| Formula | Space group | System | Method | Remark | Result |
|---|---|---|---|---|---|
| O-precovered Ru(0001) (0.25 ML, hcp sites, 2×2) | - | C atom (bonded to 2 H, N and C; C-N 1.46 Å, C-C 1.53 Å; one of 5 alike) of intact adsorbed Hf(NEt2)4, coverage 0.57 per nm² | PBEsol ΔSCF on r2SCAN+rVV10 geometries | not checked against measurements; a charge-transfer final state, so the main line may lie higher | core-level C 1s binding-energy shift (relative to C bonded to 2 H, N and C in gaseous Hf(NEt2)4, a mean over 8 such atoms, after adding the adsorbate-free surface's work function) 0.09 eV |
| H transfer to the surface (SiH2Cl2* → SiHCl2* + H*) on the Si-terminated (112) slab of tetragonal WSi2 with a preadsorbed Br layer of 6.4 atoms nm⁻² | - | 1.24 nm² cell | RPBE//rev-vdW-DF2 | the layer has a lower arrangement that the search missed; the barrier may be too high, as the path starts above the reactants' lowest state; the surface itself rearranges; the layer rearranges into a higher form than its reference, and a lower one may exist | ETS relative to the gas-phase reactant 2.64 eV |
| amorphous Ga-Zn-O with Ga:Zn = 1:1 | - | Ga atom (bonded to 4 O at 1.80 to 1.89 Å), defect-free, quenched sample 5 | r2SCAN meta-GGA | such values missed their lab check; a learned potential made the glass | NQCC C_Q for Ga-71 -18.7 MHz; EFG tensor asymmetry 0.70 |
| amorphous Ga-Zn-O with Ga:Zn = 2:1 | - | O atom (neighbours Zn at 1.86 Å (which has 3 O), Ga at 1.90 Å (4 O), Ga at 1.90 Å (4 O); 3.92 Å from the defect) at an O vacancy (charge +2; the missing O was bonded to 2 Ga and 1 Zn; nearest metals Ga at 2.0 Å, Ga at 2.3 Å, Zn at 2.5 Å, Ga at 3.1 Å and Ga at 3.4 Å) | HSE06 on r2SCAN geometries | such values missed their lab check; a learned potential made the glass; includes a lasting rearrangement of the glass | oxygen-17 quadrupolar coupling C_Q 5.01 MHz; EFG tensor asymmetry 0.37 |
| glassy GeS2 | - | reaction Ge-S + HCl → Ge-Cl + H-S of one molecule with one Ge-S bond, at one 2.22 Å bond picked as typical, with the attacked Ge bonded to 4 S, and the leaving S to 2 Ge at an angle of 106° to the bond | transition-state theory on r2SCAN+rVV10 | not checked against measurements; a learned potential made the glass; no tunnelling or back reaction | decadic logarithm of the kinetic prefactor in s⁻¹ with the zero-point vibrational term at 25 °C 13.3; common logarithm of the rate constant in s⁻¹ at T = 400 °C, given a molecule neighboring the bond 3.9; log₁₀ of the pseudo-first-order rate constant per bond in s⁻¹, in equilibrium with gas at 1 bar and 400 °C -0.6; decadic logarithm of the kinetic prefactor in s⁻¹ with the zero-point vibrational term at 400 °C 13.0; common logarithm of the rate constant in s⁻¹ at T = 900 °C, given a molecule neighboring the bond 7.7; log₁₀ of the pseudo-first-order rate constant per bond in s⁻¹, in equilibrium with gas at 1 bar and 900 °C 2.3 |
| NaCl-type AlN with zinc substituting for 4.17% of the cations and oxygen for 4.17% of the anions | - | stress-free, one quasi-random Al46Zn2N46O2 cell | r2SCAN+rVV10 | not checked against measurements | lattice constant a 4.046 Å |
| gas-phase dissociative ionization e⁻ + Y(NMe2)2(OH) → Y(NMe2)(OH) + NMe2⁺ (rearranged) + 2 e⁻ | - | - | CCSD(T)//ωB97X-D3(BJ) | not checked against measurements | Eth (thermochemical, 0 K) 9.30 eV |
| gallium on the arsenic site near the Al2O3/In0.5Ga0.5As(110) interface | - | 0.7 Å into the In0.5Ga0.5As from interface 1, the upper (110) face of In0.5Ga0.5As against Al2O3, at a site bonded to 1 Al + 2 Ga + 1 In, Fermi level at the VBM of In0.5Ga0.5As, against α-Ga and grey As | r2SCAN meta-GGA | one site in one model; includes a wider rearrangement of the stack; not checked against measurements | E^f (q = +1) 0.34 eV |
| clean (111) surface of rhodium | - | band of the rock of CH3 bonded to C (mixed with the twist of CH2 bonded to C and two Rh; scissor of CH2 bonded to C and two Rh; the highest in wavenumber of 3 such; one mode per cell) at the reacting site before the step Et* + H* → C2H6 (earlier: C2H6 dissociates at a bond to H), 1.0 nm² cell | DFT (PBEsol) | not checked against measurements | absolute IR intensity A per cell (E-field perpendicular to the surface) 1.8 km/mol |
| In-Ga-Zn oxide (amorphous, 5:1:6 metal atomic ratio) | - | O atom (bonded to 1 In and 3 Zn; 3.24 Å from the defect) at an O vacancy holding two H (charge 0; as two H on metals; the missing O was bonded to 1 In and 2 Zn; nearest metals Zn at 1.9 Å, In at 2.1 Å, Zn at 2.1 Å, Zn at 2.8 Å and Zn at 3.0 Å) | r2SCAN meta-GGA | such values missed their lab check; a learned potential made the glass; includes a lasting rearrangement of the glass; the sign means little, as η is near 1 | oxygen-17 quadrupolar coupling C_Q -1.40 MHz; EFG tensor asymmetry 0.99 |
| aqueous conversion of [VO(H3SiO4)2(H2O)3]⁺ (distorted octahedral, singlet, ligand bound by 2 O, protonated at O ×6) to [VO(H3SiO4)2(H2O)2]⁺ (square pyramidal, singlet, ligand bound by 2 O, protonated at O ×6) | - | balanced by liquid water; ligand, in any protonation state: silicate | PBE0-D3(BJ)/SMD//B3LYP-D4 with no outer waters | not checked against measurements | standard free energy change ΔG° at 25 °C 7.9 kJ mol⁻¹ |
| diffusion of the interstitial N along the coincidence interface of tetragonal MoSi2(110) with Ta-terminated WC-type TaN(0001) | - | matched at 4:9 surface cells, rotated by 0.1°, TaN strained by 2.8% and 2.5% | r2SCAN meta-GGA | this method missed its lab check; an idealized interface | segregation energy referenced to the identical defect in bulk MoSi2 (negative values favor segregation) -4.46 eV |
| magnesium oxide | - | (F_O + Va_Mg) complex, charge 0, spin 1/2, about C4v symmetry, nucleus: O with 5 Mg at 2.01 to 2.06 Å, 3.06 Å from the atom with the most spin, mean of 4 alike | r2SCAN on HSE06 geometries | HSE06, which gave the structure, may spread the hole too far | nuclear quadrupole coupling constant of ¹⁷O 0.95 MHz; spin density integrated over the atom's Voronoi cell 0.042 electrons |
| dissociation of adsorbed cyclo[C(CH3)(SiI)CHCHCHCH] into adsorbed cyclo[C(CH3)(Si)CHCHCHCH] and adsorbed I on the Si-terminated ZrSi2(021) slab (axis convention c < a < b) | - | - | harmonic transition-state theory on RPBE//rev-vdW-DF2 | - | log10 of the rate constant of the forward reaction in s⁻¹ at 200 °C 13.0; log10 of the rate constant of the forward reaction in s⁻¹ at 300 °C 13.1; log10 of the rate constant of the forward reaction in s⁻¹ at 400 °C 13.1; log10 kb (s⁻¹ per site, unit coverages) at 300 °C 0.2 |
| amorphous Ga-Zn-O with Ga:Zn = 1:5 | - | H atom (of a hydroxyl; nearest O at 0.987 and 1.68 Å; its O has Ga at 1.84 Å (which has 4 O), Zn at 2.03 Å (4 O)) at interstitial H (charge +1; as a hydroxyl; nearest metals Zn at 2.3 Å, Zn at 2.4 Å, Zn at 2.4 Å, Ga at 2.6 Å and Zn at 3.1 Å) | HSE06 on r2SCAN geometries | such values missed their lab check, which had only other elements; a learned potential made the glass; includes a lasting rearrangement of the glass | ²H C_Q 0.224 MHz; EFG tensor asymmetry 0.09 |
| 4H-SiC | P63mc | Ge on Si's site next to vanadium (V, which isn't a vacancy) on Si's site, 4H polytype, charge 0, spin 1/2, on the hexagonal site of Si and the quasi-cubic site of Si, about Cs symmetry, nucleus: Si with 4 C at 1.86 to 1.90 Å, 3.15 Å from the atom with the most spin, mean of 2 alike | HSE06 hybrid DFT | the isotropic part lacks core polarization | isotropic ²⁹Si hyperfine parameter A_iso -25.1 MHz; axial spin-dipolar term b of the ²⁹Si A-tensor (A∥ = a_iso + 2b) -1.69 MHz |
| amorphous In-Ga oxide (In:Ga = 2:1) | - | O atom (bonded to 3 In and 1 Ga at 1.91 to 2.46 Å), defect-free, quenched sample 4 | HSE06 on r2SCAN geometries | such values missed their lab check; a learned potential made the glass; the sign means little, as η is near 1 | oxygen-17 quadrupolar coupling C_Q 2.26 MHz |
| amorphous In-Ga-Zn oxide (In:Ga:Zn = 1:4:1) | - | Ga atom (bonded to 4 O at 1.82 to 1.89 Å), defect-free, quenched sample 8 | HSE06 on r2SCAN geometries | such values missed their lab check; a learned potential made the glass | NQCC C_Q for Ga-71 21.1 MHz |
| transition state of the gas-phase protolysis Ni(CH2CHCH2)Cp + CH3C(O)OH → Ni(CH3C(O)O)Cp + CH3CHCH2 | - | singlet path | ωB97X-D3(BJ) | spin-contaminated | forming H–C bond length 1.44 Å; MBO of the forming H–C bond 0.50 |
| hydroxylated α-cristobalite SiO2(101) (single silanols, 4.9 OH/nm²) | - | band of the O-H stretch of weakly hydrogen-bonded OH bonded to Si (4 modes per cell) at the reacting site before the step O-MoOCl3* + H2O → O-MoOCl2(OH)* + HCl (earlier: MoOCl4 binds at O-H and loses Cl as HCl), 1.6 nm² cell | DFT (PBEsol) | not checked against measurements; rough, from few k-points | infrared band strength per cell, summed over the two in-plane axes 1200 km/mol |
| ordered Hf0.5Zr0.5O2 | Pc, no. 7 | (F_O + Ti_Hf) complex, polar orthorhombic phase, Hf and Zr in alternate (001) planes, charge +2, spin 1/2, on the O site with 1 Hf and 2 Zr at a mean 2.11 Å, about C1 symmetry, nucleus: O with 1 Ti at 2.10 Å, 1 Hf at 2.16 Å, 1 O at 2.22 Å and 1 Zr at 2.36 Å, with the most spin | r2SCAN on HSE06 geometries | in a test radical the isotropic part was over 25% off the all-electron value | isotropic hyperfine interaction with the oxygen-17 nucleus -89.6 MHz; anisotropic ¹⁷O hyperfine coupling constant b (A∥ = a + 2b) -85.8 MHz |
| the aqueous cleavage of the Si-Si bond of Si(OH)3-Si(SiH3)3 (a cluster model of silicon) by OH⁻ | - | 3 further explicit waters, etchant at 1 mol/L, associative path | r2SCAN-D4/SMD//B3LYP-D4 | this method missed its lab check; the change with temperature is unreliable | log10 of the Eyring rate constant per bond (s⁻¹) at 80 °C and 1 M etchant 4.2 |
| ZrF4 in the amorphous phase | - | reaction ZrBr2* + 2 F* → Zr vacancy + ZrF2Br2(g) at a top Zr atom (originally bonded to 6 F), 1.39 nm² cell | RPBE//r2SCAN+rVV10 | not checked against measurements; one site of one small amorphous model | etch product desorption energy 0.71 eV |
| hydroxylated bixbyite In2O3(111), with 3.4 bridging OH per nm² | - | N atom (in C8H25HfN4; bonded to 2 C and Hf, and to In of the surface) of reacted Hf(NMe2)4 (turned into C8H25HfN4 (with H from the slab, on In and O)), coverage 0.56 per nm² | r2SCAN on r2SCAN+rVV10 geometries | other products may be lower | Bader charge on N in the ground state -1.27 e; QTAIM charge of N in the presence of the core hole, including the hole's charge -1.21 e; Bader electrons gained by the adsorbate upon core-hole creation (overestimates the charge transfer) 0.25 |